DFT results

triclinic SrSbS₂F (space group P1̄, #2), S-site Cl (Cl_S), site 2i at 0.22 0.96 0.19, in the growth that favours it most; r2SCAN+rVV10 with HSE06 band edges (remark: further charges may be stable); midgap formation energy 0.08 eV
ZnAl₂O₄ spinel, Zn on the Al site (Zn_Al), in the growth that favours it most; r2SCAN with HSE06 band edges (remark: further charges may be stable); midgap formation energy 0.27 eV
tetragonal NbO(AsO₄) (space group P4/n, #85), Nb-site Pr (Pr_Nb), in the growth that favours it most; r2SCAN with HSE06 band edges; midgap formation energy 4.46 eV
tetragonal Ag₄SiO₄ (space group P4₂/n, #86), Si-site Al (Al_Si), in equilibrium with the phases into which the crystal would decompose; r2SCAN with HSE06 band edges; midgap formation energy 0.98 eV
tetragonal Hf₃SiO₈ (space group I4̄2m, #121), O-site F (F_O), site 8i at 0.19 0.19 0.16, in the growth that favours it most; r2SCAN with HSE06 band edges (remark: further charges may be stable); midgap formation energy -0.42 eV
rhombohedral BaSiO₃ (space group R3̄m, #166), Ba-site K (K_Ba), site 6c at 0 0 0.21, in the growth that favours it most; r2SCAN with HSE06 band edges (remark: further charges may be stable); midgap formation energy -0.57 eV
double perovskite Ba₂CaTeO₆, Ba on the Ca site (Ba_Ca), in the growth that favours it most; r2SCAN with HSE06 band edges (remark: further charges may be stable); midgap formation energy 1.20 eV
monoclinic K₆Si₂O₇ (space group P2₁/c, #14), Si-site As (As_Si), in the growth that favours it most; r2SCAN with HSE06 band edges; midgap formation energy 0.86 eV
Ba2PtZrO6 (space group Fm-3m), Ba on Pt's site, in the growth that favours it most; r2SCAN with HSE06 band edges (remark: further charges may be stable); midgap formation energy 4.47 eV
triclinic Ag₆Mo₁₀O₃₃ (space group P1̄, #2), Ag-site Cd (Cd_Ag), site 2i at 0.49 0.45 0.76, in equilibrium with the phases into which the crystal would decompose; r2SCAN with HSE06 band edges (remark: further charges may be stable); midgap formation energy 0.26 eV
scheelite-type HfGeO₄, Hf-site Nb (Nb_Hf), in the growth that favours it most; r2SCAN with HSE06 band edges; midgap formation energy 0.27 eV
orthorhombic InVO₄ (space group Cmcm, #63), vanadium-site Si (Si_V), in the growth that favours it most; r2SCAN with HSE06 band edges (remark: further charges may be stable); midgap formation energy 1.41 eV
monoclinic CaBi₂O₄ (space group C2/m, #12), Ca-site Gd (Gd_Ca), in the growth that favours it most; r2SCAN with HSE06 band edges (remark: further charges may be stable); midgap formation energy -0.12 eV
tetragonal YOF (space group P4/nmm), V on Y's site, in the growth that favours it most; r2SCAN with HSE06 band edges; midgap formation energy 1.49 eV
pseudowollastonite-type BaGeO₃, Ge-site Co (Co_Ge), site 8f at 0.12 0.46 0.25, in the growth that favours it most; r2SCAN with HSE06 band edges; midgap formation energy 0.97 eV
tetragonal Ba₃Y₂O₆ (space group I4/mmm, #139), Ba-site La (La_Ba), site 2a at 0 0 0, in the growth that favours it most; r2SCAN with HSE06 band edges (remark: further charges may be stable); midgap formation energy -1.67 eV
tetragonal RbNbO₃ (space group P4mm, #99), O vacancy (V_O), site 2c at 0.5 0 0.6, in the growth that favours it most; r2SCAN with HSE06 band edges (remark: further charges may be stable); midgap formation energy -1.50 eV
CaFe2O4-type BaLa₂O₄, Ba-site Y (Y_Ba), in the growth that favours it most; r2SCAN with HSE06 band edges (remark: further charges may be stable); midgap formation energy 0.09 eV
monoclinic Na₃Cd₂AsO₆ (space group C2/m, #12), Na on the Cd site (Na_Cd), in the growth that favours it most; r2SCAN with HSE06 band edges (remark: further charges may be stable); midgap formation energy 0.19 eV
triclinic Bi₇Nb₃O₁₈ (space group P1, #1), Nb-site Cr (Cr_Nb), site 1a at 0.83 0.64 0.79, in the growth that favours it most; r2SCAN with HSE06 band edges; midgap formation energy 0.87 eV
rhombohedral SrTiO₃ (space group R3̄c, #167), O-site Cl (Cl_O), in the growth that favours it most; r2SCAN with HSE06 band edges (remark: further charges may be stable; By its imaginary polar vibration the perfect crystal would distort at 0 K, and these numbers are for the undistorted form); midgap formation energy 0.83 eV
Hf2(CN2)N2 (space group P-3m1), Ni on Hf's site, in equilibrium with the phases into which the crystal would decompose; r2SCAN with HSE06 band edges; midgap formation energy 2.74 eV
TiO₂(B), O-site Cl (Cl_O), site 4i at 0.13 0 0.5, in the growth that favours it most; r2SCAN with HSE06 band edges (remark: further charges may be stable); midgap formation energy -0.62 eV
monoclinic Ba₂TiO₄ (space group P2₁/c, #14), Ba self-interstitial (Baᵢ), in the growth that favours it most; r2SCAN with HSE06 band edges (remark: further charges may be stable); midgap formation energy 0.55 eV